Task: estimate the PBE result for Cu substituting for Zn (6-fold site) in Zn2Mn3O8 in P63mc (1 in 4) (remark: doubtful: the moment doesn't fit the electron count, so bands are partly filled on this k-mesh).
Answer: total spin magnetic moment of the cell 18 μ_B and largest local spin magnetic moment μ_spin 2.913 μ_B

Q: What does r2SCAN give for a neutral vacancy on the germanium sublattice (VGe) (site 5 of 5) in SiGe5N8 in Cc (28-atom cell)?
A: The total spin magnetic moment of the cell is 4 μ_B and the largest local spin magnetic moment μ_spin is 0.704 μ_B.

Task: estimate the RPBE result for a substitutional aluminum impurity at the lead site (AlPb) in PbSi2N4 in I-42d (1 in 4).
Answer: total spin magnetic moment of the cell 1 μ_B and largest local spin magnetic moment μ_spin 0.033 μ_B

Task: estimate the PBE result for a substitutional tellurium impurity at the iodine site (TeI) in AgI (silver iodide) in I-4m2 (under +3% of biaxial strain in the (001) plane, 1 in 16) (remark: doubtful).
Answer: total spin magnetic moment of the cell 0.353 μ_B and largest local spin magnetic moment μ_spin 0.055 μ_B

Task: estimate the r2SCAN result for a neutral Ta vacancy in NaLiTaNbO6 in R3 (40-atom cell).
Answer: total spin magnetic moment of the cell 5 μ_B and largest local spin magnetic moment μ_spin 1.005 μ_B

Task: estimate the PBEsol result for a substitutional lanthanum impurity at the samarium site (LaSm) in NaCl-type SmO (25% La).
Answer: total spin magnetic moment of the cell 17.66 μ_B and largest local spin magnetic moment μ_spin 5.469 μ_B

Q: What does LDA+U give for a substitutional iron impurity at the molybdenum site (FeMo) in WMoS2Se2 in P-6m2 (1 in 4) (remark: doubtful: the moment doesn't fit the electron count, so bands are partly filled on this k-mesh)?
A: The total spin magnetic moment of the cell is 2.909 μ_B and the largest local spin magnetic moment μ_spin is 3.300 μ_B.

Q: What does PBE give for a substitutional lead impurity at the gallium site (PbGa) (site 1 of 2) in Ga2AlN3 in P63mc (1 in 12)?
A: The total spin magnetic moment of the cell is 0.931 μ_B and the largest local spin magnetic moment μ_spin is 0.175 μ_B.

Q: What does PBEsol give for P substituting for O (next to 3 Mg and 3 Zn) in MgZnO2 in C2/m (1 in 16)?
A: The total spin magnetic moment of the cell is 0.999 μ_B and the largest local spin magnetic moment μ_spin is 0.205 μ_B.

Task: estimate the PBEsol result for a substitutional titanium impurity at the indium site (TiIn) in InAl3N4 in P3m1 (1 in 4) (remark: doubtful: the moment doesn't fit the electron count, so bands are partly filled on this k-mesh).
Answer: total spin magnetic moment of the cell 0.875 μ_B and largest local spin magnetic moment μ_spin 0.233 μ_B

Task: estimate the HSE06 result for a substitutional antimony impurity at the tin site (SbSn) in ZrSnS3Se in P3m1 (1 in 4) (remark: doubtful).
Answer: total spin magnetic moment of the cell 0.500 μ_B and largest local spin magnetic moment μ_spin 0.081 μ_B

Task: estimate the HSE06 result for a substitutional lithium impurity at the zinc site (LiZn) in ZnNi2O4 in I41/a (1 in 4).
Answer: total spin magnetic moment of the cell 7 μ_B and largest local spin magnetic moment μ_spin 0.868 μ_B

Q: What does rev-vdW-DF2 give for a substitutional mercury impurity at the gallium site (HgGa) in CrGaS2Br2 in Pmm2 (16.7% Hg)?
A: The total spin magnetic moment of the cell is 17 μ_B and the largest local spin magnetic moment μ_spin is 2.802 μ_B.

Task: estimate the r2SCAN result for Te substituting for Cl in MgCl2 in P42/mnm (under -1% of biaxial strain in the (001) plane, 1 in 16).
Answer: total spin magnetic moment of the cell 1 μ_B and largest local spin magnetic moment μ_spin 0.488 μ_B

Task: estimate the rev-vdW-DF2+U result for a neutral vacancy on the sulfur sublattice (VS) (next to 3 Cr) in MoCrS4 in P-6m2 (24-atom cell).
Answer: total spin magnetic moment of the cell 10.01 μ_B and largest local spin magnetic moment μ_spin 3.035 μ_B

Q: What does PBEsol give for Cd substituting for Li in Li2FeCoO4 in R-3m (1 in 8)?
A: The total spin magnetic moment of the cell is 3.001 μ_B and the largest local spin magnetic moment μ_spin is 0.749 μ_B.

Q: What does PBEsol give for a neutral vacancy on the boron sublattice (VB) in wurtzite boron nitride (36-atom cell) (remark: doubtful: the moment doesn't fit the electron count, so bands are partly filled on this k-mesh)?
A: The total spin magnetic moment of the cell is 1.683 μ_B and the largest local spin magnetic moment μ_spin is 0.406 μ_B.

Q: What does PBEsol give for a substitutional sulfur impurity at the iodine site (SI) in Cs2PtIBr3 in Amm2 (1 in 4)?
A: The total spin magnetic moment of the cell is 1 μ_B and the largest local spin magnetic moment μ_spin is 0.313 μ_B.

Q: What does SCAN give for a neutral Se vacancy (site 1 of 3) in a sheet of HfSSe (27-atom cell) (remark: doubtful: the moment doesn't fit the electron count, so bands are partly filled on this k-mesh)?
A: The total spin magnetic moment of the cell is 0.504 μ_B and the largest local spin magnetic moment μ_spin is 0.043 μ_B.

Task: estimate the LDA result for a substitutional germanium impurity at the nitrogen site (GeN) (site 1 of 2) in Sc2InN3 in Immm (1 in 15) (remark: doubtful: the moment doesn't fit the electron count, so bands are partly filled on this k-mesh).
Answer: total spin magnetic moment of the cell 0.775 μ_B and largest local spin magnetic moment μ_spin 0.186 μ_B

Task: estimate the optB88-vdW result for Bi substituting for Mo (next to 6 Te) in Mo2SeTe3 in P3m1 (under -2.25% of biaxial strain in the (0001) plane, 1 in 8) (remark: doubtful).
Answer: total spin magnetic moment of the cell 0.248 μ_B and largest local spin magnetic moment μ_spin 0.060 μ_B

Task: estimate the PBE result for a substitutional tantalum impurity at the zirconium site (TaZr) in Pb2ZrTiO6 (PZT 50/50) in Pmm2 (1 in 4) (remark: doubtful).
Answer: total spin magnetic moment of the cell 0.111 μ_B and largest local spin magnetic moment μ_spin 0.018 μ_B

Task: estimate the r²SCAN+rVV10 result for the neutral hydrogen interstitial (H_i) in YNbO4 (yttrium niobate) in P2/c (24-atom cell).
Answer: total spin magnetic moment of the cell 1 μ_B and largest local spin magnetic moment μ_spin 0.568 μ_B

Task: estimate the r2SCAN result for a substitutional germanium impurity at the arsenic site (GeAs) in zinc-blende aluminum arsenide (1 in 27) (remark: doubtful).
Answer: total spin magnetic moment of the cell 0.249 μ_B and largest local spin magnetic moment μ_spin 0.045 μ_B

Q: What does LDA give for a neutral vacancy on the gallium sublattice (VGa) (site 1 of 3) in ScGa3O6 in Cm (30-atom cell)?
A: The total spin magnetic moment of the cell is 2.999 μ_B and the largest local spin magnetic moment μ_spin is 0.548 μ_B.

Q: What does MS2 give for Ge substituting for P in a sheet of P (1 in 32)?
A: The total spin magnetic moment of the cell is 1 μ_B and the largest local spin magnetic moment μ_spin is 0.135 μ_B.

Q: What does r²SCAN+D3(BJ)-ATM give for a neutral vacancy on the zinc sublattice (VZn) (site 3 of 3) in Zn3TeO6 (zinc orthotellurate) in R3 (40-atom cell)?
A: The total spin magnetic moment of the cell is 2 μ_B and the largest local spin magnetic moment μ_spin is 0.146 μ_B.

Task: estimate the rVV10 result for a neutral H interstitial in WMoS2Te2 in P-6m2 (24-atom cell) (remark: doubtful).
Answer: total spin magnetic moment of the cell 0.262 μ_B and largest local spin magnetic moment μ_spin 0.048 μ_B

Task: estimate the AM05 result for the neutral chromium self-interstitial (Cr_i) in Cr2S3 (chromium(III) sulfide) in R-3 (30-atom cell) (remark: doubtful: the moment doesn't fit the electron count, so bands are partly filled on this k-mesh).
Answer: total spin magnetic moment of the cell 5.57 μ_B and largest local spin magnetic moment μ_spin 2.480 μ_B

Task: estimate the PBEsol result for a neutral vanadium-on-titanium antisite in TiVO4 in Cmmm (24-atom cell).
Answer: total spin magnetic moment of the cell 4.999 μ_B and largest local spin magnetic moment μ_spin 0.997 μ_B

Q: What does PBEsol give for a neutral Ti vacancy (site 1 of 2) in HfTi3O8 in Cmmm (24-atom cell)?
A: The total spin magnetic moment of the cell is 3.969 μ_B and the largest local spin magnetic moment μ_spin is 0.317 μ_B.

Q: What does PBE give for the neutral gallium self-interstitial (Ga_i) in In2GaN3 in P3m1 (36-atom cell) (remark: doubtful: the moment doesn't fit the electron count, so bands are partly filled on this k-mesh)?
A: The total spin magnetic moment of the cell is 0.752 μ_B and the largest local spin magnetic moment μ_spin is 0.094 μ_B.